Computed values

- a-InGaZnO4 at a low density of 5.24 g/cm³, In atom (neighbours O at 2.03, 2.05, 2.08, 2.11 and 2.54 Å; nearest metal Zn at 3.05 Å; 3.33 Å from the defect) at an O vacancy (charge +1; the missing O was bonded to 3 In and 1 Zn; nearest metals In at 1.6 Å, In at 2.0 Å, In at 2.8 Å, Zn at 2.8 Å and Zn at 3.3 Å): LAK on r2SCAN geometries (remark: not checked against measurements; a learned potential made the glass; the isotropic part lacks core polarization; this form is never the stable one in HSE06) Fermi contact term for ¹¹⁵In 36.5 MHz, ¹¹⁵In hyperfine coupling tensor principal component (smallest in magnitude) 34.2 MHz, principal ¹¹⁵In hyperfine coupling constant of intermediate magnitude 34.6 MHz, ¹¹⁵In hyperfine interaction along the principal axis of strongest coupling 40.8 MHz